Simulation summary

* Sc2GeTe [R-3m]: rev-vdW-DF2 density of states within about 0.2 eV of the Fermi energy 0.189 states/eV per atom, average electron speed at the Fermi level 5.656 10⁵ m/s